5-atom Rh cluster on β-Si$_{3}$N$_{4}$(10$\bar{1}$0) with 4.5 NH$_{2}$ and 4.5 NH per nm², minimum-energy surface-parallel geometry by r²SCAN+rVV10 (remark: may include a change of the surface itself; the flat form isn't level) -> shortest Rh-Rh distance within the cluster 2.33 Å, shortest distance to a surface N atom 2.04 Å, net Bader charge on the cluster -0.42 e, net Hirshfeld spin moment on the cluster 2.8 μB, adhesion energy against the free cluster frozen in this shape (positive if bound) 3.35 eV
I-atom loss on electron ionization of gaseous GaCl$_{2}$I (products: GaCl$_{2}$⁺ + I + 2 e⁻) by ωB97M-V//ωB97X-D3(BJ) (remark: not checked against measurements) -> thermochemical threshold energy at 0 K 10.94 eV
amorphous ZrO2, one N2 molecule, at one cell's lowest site, centred 2.01 Å from the nearest atom of the undisturbed glass, closest contact N to Zr 2.41 Å by r²SCAN+rVV10 (remark: not checked against measurements; a learned potential made the glass; for the intact gas, which may also react with the glass) -> solution energy (from the free gas, negative if bound) 0.95 eV, zero-point correction to the solution energy 0.09 eV
bare m-HfO$_{2}$($\bar{1}$11) surface, etch step *Hf + *OH + HCl(g) → *Hf-Cl + H2O(g) (HCl turning OH into H2O; once the site has reacted with 1 HCl), 1.31 nm² supercell by r²SCAN+rVV10 (remark: not checked against measurements; a barrierless path may exist) -> activation barrier (from the adsorbed state) 0.13 eV, transition-state energy (relative to the separated reactants) -0.43 eV, reverse barrier (from the adsorbed products) 0.47 eV
anatase TiO2 with 1 Al for Ti and 1 interstitial H in 16 formula units, lowest arrangement found, stress-free, space group P1 by GGA-PBEsol (remark: not checked against measurements) -> calculated band gap 2.15 eV
clean Si(001)-2×1, reaction Si2H6(g) → Si2H5* + H* (dissociative adsorption; Si2H5 goes to the Ge atom and H to the Si atom) at neighbouring atoms of two dimers in one row (bare Si and bare Ge), 2.36 nm² cell by transition-state theory on HSE06-D3(BJ)//r²SCAN+rVV10 (remark: r2SCAN+rVV10 missed its lab check on barriers; a state with two lone dangling bonds may have a lower, spin-polarized form) -> log10 of the rate of crossing the barrier in s⁻¹ (from the gas at 1 Torr, per free site, 400 °C) 3.4, log10 of the rate of crossing the barrier in s⁻¹ (from the gas at 1 Torr, per free site, 600 °C) 3.1, log10 of the rate of crossing the barrier in s⁻¹ (from the gas at 1 Torr, per free site, 800 °C) 3.0, log10 of the rate of crossing the barrier in s⁻¹ (from the gas at 1 Torr, per free site, 1000 °C) 2.9, log10 of the rate constant of crossing the barrier in s⁻¹ (from the adsorbed state, 400 °C) 8.5, log10 of the rate constant of crossing the barrier in s⁻¹ (from the adsorbed state, 600 °C) 9.4
formation of [TiCl(OH)$_{3}$(H$_{2}$O)$_{2}$] and H$_{2}$O from [Ti(OH)$_{4}$(H$_{2}$O)$_{2}$], Cl⁻ and H⁺ in aqueous solution by r²SCAN-D4/SMD//B3LYP-D4 with 12 explicit outer waters (remark: not checked against measurements, and ωB97M-V/SMD's mean absolute error on binding constants is 1.8 log units) -> log10 of the equilibrium constant at 25 °C 0.2
CH$_{2}$N(a) → HCN(a) + H(a) on RhAl(110)-Al/Rh by r²SCAN+rVV10//rev-vdW-DF2 (remark: the same calculation in rev-vdW-DF2 missed its lab check) -> activation barrier from the adsorbed reactant 1.11 eV
C2 adsorbed on Ir(111) by rev-vdW-DF2 (remark: this method missed its lab check) -> formation energy (against CH4(g) and H2(g)) 3.70 eV
reaction MgBr⁺(g) → Mg⁺(g) + Br(g) by ωB97M-V//ωB97X-D3(BJ) (remark: not checked against measurements) -> dissociation energy at 0 K 2.55 eV
the aqueous cleavage of the Ge-H bond of Ge(GeH3)(OH)2-H (a cluster model of germanium) by HF2⁻, 3 further explicit waters, etchant at 1 mol/L, associative path by ωB97M-V/C-PCM//B3LYP-D4 (remark: this method missed its lab check; the change with temperature is unreliable; ωB97M-V's barriers for Ge and SiGe are far above those from measured etch rates) -> log10 of the Eyring rate per bond in s⁻¹ (80 °C, 1 mol/L of etchant) -5.0
rock-salt LaSe (Fm-3m) by GGA-PBEsol (remark: without dispersion, so weakly bound layers or chains may lie too far apart) -> lattice constant a 6.021 Å; vs lab value: a = 6.066 Å (NaCl type)
gas-phase reaction Ir(C5Me5)(cod) → Ir(cod) + C5Me5, cod: 1,5-cyclooctadiene by ωB97M-V//PBE0-D3(BJ) (remark: not checked against measurements) -> bond dissociation enthalpy at 298 K 485.6 kJ/mol, Gibbs energy of reaction at 298 K and 1 bar 415 kJ/mol, Gibbs energy of reaction at 500 K and 1 bar 368 kJ/mol, Gibbs energy of reaction at 700 K and 1 bar 320 kJ/mol
silicon, $\mathrm{B_{Si}}$–$\mathrm{In_{Si}}$ center, minimum-energy configuration at every charge state by HSE (remark: the pair may not be bound) -> lowest principal value of the elastic dipole (positive if it expands the crystal) (charge -2, Fermi level at the valence band top) -4.2 eV, middle principal value of the elastic dipole (positive if it expands the crystal) (charge -2, Fermi level at the valence band top) -4.2 eV, highest principal value of the elastic dipole (positive if it expands the crystal) (charge -2, Fermi level at the valence band top) -2.4 eV
gas-phase dissociative ionization e⁻ + Ni(CNMe) → Ni⁺ + CNMe + 2 e⁻, CNMe: methyl isocyanide by r²SCAN-D4//ωB97X-D3(BJ) (remark: not checked against measurements) -> thermochemical threshold energy at 0 K 10.20 eV
aniline adsorbed on bare NiAl(110), non-dissociative adsorption, θ = 1.08 nm⁻² by r²SCAN+rVV10 -> deformation energy of the surface 0.07 eV, deformation energy of the adsorbate 0.04 eV, interaction energy of the deformed adsorbate and surface -1.21 eV, nonlocal dispersion term of the adsorption energy -0.43 eV
pristine Ru(0001), tetrakis(dimethylamido)titanium adsorbed on a full inhibitor layer of (dimethylamino)trimethylsilane (bound by SiMe3(NMe2) → SiC5H14N* + ½ H2; 1.9 per nm²), less one molecule per cell,, surface cell area 1.57 nm² by transition-state theory on optB88-vdW//r²SCAN+rVV10 (remark: not checked against measurements; with estimated vibrations) -> Arrhenius activation energy of molecular desorption (250 °C) 1.68 eV, log10 of the rate constant of molecular desorption in s⁻¹ (150 °C) 3.8, log10 of the rate constant of molecular desorption in s⁻¹ (250 °C) 7.7, log10 of the rate constant of molecular desorption in s⁻¹ (350 °C) 10.2
InGaZnO$_{4}$ quenched into the amorphous state at 270 K ps⁻¹, O atom (bonded to 2 In and 2 Zn at 1.95 to 2.27 Å), quenched sample no. 2, free of defects by r²SCAN with semicore states (remark: such values missed their lab check; a learned potential made the glass) -> quadrupole coupling C_Q of ¹⁷O 2.45 MHz
HF$_{2}$⁻ attack with Si–N bond breaking at the Si(NH$_{2}$)$_{2}$-NH site of a Si(NH$_{2}$)$_{2}$NH(SiH$_{2}$NH)$_{2}$ ring cluster representing silicon nitride in aqueous medium, 3 additional explicit H₂O, etchant at 1 mol L⁻¹, associative reaction path by PBE0-D3(BJ)/SMD//B3LYP-D4 (remark: this method missed its lab check) -> Gibbs energy of the reactant complex relative to the separated reactants (25 °C) 15.6 kJ/mol, Gibbs energy of the first transition state relative to the separated reactants (Si-F forms, 25 °C) 36.5 kJ/mol, Gibbs energy of the first intermediate relative to the separated reactants (adduct, 25 °C) 6.0 kJ/mol, Gibbs energy of the second intermediate relative to the separated reactants (adduct, 25 °C) 44.9 kJ/mol, Gibbs energy of the third intermediate relative to the separated reactants (adduct, 25 °C) 16.4 kJ/mol, Gibbs energy of the fourth transition state relative to the separated reactants (Si-N breaks, 25 °C) 23.4 kJ/mol
amorphous indium gallium zinc oxide with an atomic ratio of In:Ga:Zn = 10:1:1, O atom (bonded to 3 In and 1 Zn; 2.79 Å from the defect) at interstitial H (charge -1; as H on metal; nearest metals In at 1.9 Å, In at 1.9 Å, In at 2.4 Å, Zn at 2.7 Å and In at 3.0 Å) by r²SCAN (remark: such values missed their lab check; a learned potential made the glass; usually not the lowest form at this charge) -> quadrupole coupling C_Q of ¹⁷O 1.63 MHz, field-gradient asymmetry η 0.57
beta-gallium oxide, $\mathrm{v_{Ga}}$ defect, charge +1, spin 1, on the Ga site with 4 O at a mean 1.84 Å, about C1 symmetry, nucleus: Ga with 6 O at 1.91 to 2.08 Å, 1.99 Å from the atom with the most spin by r²SCAN on HSE06 geometries (remark: a lower, rearranged state exists; the state is in doubt; the isotropic part lacks core polarization; in a test radical the isotropic part was over 25% off the all-electron value) -> isotropic ⁶⁹Ga hyperfine coupling a -41.5 MHz, axial ⁶⁹Ga hyperfine coupling b (A∥ = a + 2b) -0.47 MHz
the gas-phase dissociative electron attachment e⁻ + Hf(SH)3 → Hf(SH)2⁻ + SH by B2GP-PLYP-D3(BJ)//ωB97X-D3(BJ) (remark: not checked against measurements) -> thermochemical threshold energy at 0 K 2.71 eV
TaN(001)/amorphous SiO$_{2}$/TaN(001) with an excess of 4.0 O atoms nm⁻², N atom (bonded to 6 Ta at 2.20 to 2.25 Å; 4.4 Å into the electrode from the electrode's outer plane) in a stack by LAK ΔSCF on r²SCAN geometries (remark: atoms' shifts narrowly missed their lab check; one small model of the interface) -> core-level N 1s binding energy (from the Fermi level, calibrated to one measured line) 398.01 eV, core-level N 1s binding-energy shift (relative to the mean line inside the electrode) 0.02 eV
rhombohedral YOF (R-3m), Na on Y's site by r²SCAN -> Bader charge of the Na atom (defect charge 0) 0.89 e, Bader charge of the Na atom (defect charge -1) 0.89 e, Bader charge of the Na atom (defect charge -2) 0.89 e
Rh(C$_{2}$H$_{4}$)(PF$_{3}$)$_{2}$(ads) → Rh(PF$_{3}$)$_{2}$(ads) + C$_{2}$H$_{4}$(ads) on Rh(111) by optB88-vdW//rev-vdW-DF2 (remark: the same calculation in rev-vdW-DF2 missed its lab check) -> activation barrier from the adsorbed reactant 0.48 eV
a-SiO$_{2}$ slab with 4.1 surface OH per nm², RuO4 adsorbed on a full inhibitor layer of 1,2,4-triazole (bound by triazole + OH* → C2H2N3* + H2O; 3.4 per nm²), surface cell area 1.45 nm² by HSE06-D3(BJ)//r²SCAN+rVV10 (remark: not checked against measurements; one patch of a glass that a learned potential made; the slab has a lower form) -> molecular adsorption energy (negative if bound) -0.51 eV
the reaction MoO(NH)(OH)* → MoO2(NH)* + H* on Mo/N-terminated β-Mo2N(001) by RPBE//rev-vdW-DF2 (remark: this method puts whole depositions too far uphill) -> reaction energy (each species adsorbed separately) -0.54 eV
zinc oxide, $\mathrm{N_{O}}$–$\mathrm{H_{i}}$ center, minimum-energy configuration at every charge state by HSEsol (remark: not checked against measurements) -> lowest principal value of the elastic dipole (positive if it expands the crystal) (charge 0) -0.3 eV, middle principal value of the elastic dipole (positive if it expands the crystal) (charge 0) 3.9 eV, highest principal value of the elastic dipole (positive if it expands the crystal) (charge 0) 4.5 eV
undercoordinated Si atom with three C neighbours near the interface of 4H-SiC/SiO$_{2}$ on the polar faces of the 4H-SiC, 0.8 Å into the 4H-SiC from interface 1, the Si face, (0001), of 4H-SiC against SiO2, total charge +1, reaction: Si-H + H in a bond of the channel → bare Si + H2 by r²SCAN (remark: one path at one site in one model; the H2 is bound to the site; the same calculation in HSE06 missed its lab check) -> forward barrier 0.50 eV, reverse barrier 0.89 eV, reaction energy (final less initial state) -0.38 eV
gas-phase reaction ReCp(CO)2(PF3) → ReCp(CO)2 + PF3 by a collision-limit estimate on CCSD(T)//PBE0-D3(BJ) (remark: not checked against measurements) -> log10 of an upper bound on the high-pressure rate constant in s⁻¹ (200 °C) -12.4, log10 of an upper bound on the high-pressure rate constant in s⁻¹ (300 °C) -7.0, log10 of an upper bound on the high-pressure rate constant in s⁻¹ (400 °C) -3.2
gallium nitride (P6$_{3}$mc), Ti substituting for Ga at an a-type threading edge dislocation (TED), Burgers vector 1/3⟨11-20⟩, line along [0001], glide plane (1-100), core structure: 5/7 ring, one defect per 10.4 Å of line by r²SCAN (remark: not checked against measurements) -> transition level above the bulk valence band (0/-1, at the core) 1.78 eV
single N-for-O substitution in an amorphous oxide with cation composition In:Ga:Zn = 2:1:1, replacing O that was bonded to In at 2.10, 2.17, 2.19 and 2.38 Å, Fermi energy at the conduction band edge, with respect to ½N$_{2}$ and ½O$_{2}$ by r²SCAN (remark: a learned potential made the glass; not checked against measurements, and a related check on crystals missed; a single hole may be bound too weakly; one site in one model) -> formation energy (charge 0) 4.60 eV